First-principles data

formula	case	method	remark	C-H bond distance, charge state 0 [Å]	harmonic-approximation C-H stretch wavenumber ν̃ at q = 0 [cm^-1]	anharmonic C–H stretching frequency, charge state 0 [cm^-1]	harmonic C-D stretching-mode wavenumber in the 0 charge state [cm^-1]	C-D local vibrational mode (LVM) frequency with anharmonic correction, charge state 0 [cm^-1]
a C dangling bond (backed by three Si) with added H near the interface of SiO2 on the polar faces of 4H-SiC (model 3)	0.9 Å into the 4H-SiC from interface 2, the C face, (000-1), of 4H-SiC against SiO2	r²SCAN	one site in one model; this method missed its lab check	1.100	2996	2876	2200	2134